First-principles data

Formula; Space group; Case; Theory; Result
VRh; P4/mmm, No. 123; -; TASK; "D(E) averaged from about 0.2 eV below to about 0.2 eV above E_F 1.004 states/eV per atom; Fermi-surface average of v_F 4.710 10⁵ m/s"
cubic Laves phase ZrCo2; -; +1.5% equibiaxial strain in (001); HSE06; "D(E) averaged from about 0.2 eV below to about 0.2 eV above E_F 0.861 states/eV per atom; strain energy E_s 4.011 meV per atom; ⟨σ_∥⟩ (tension positive) 3.242 GPa"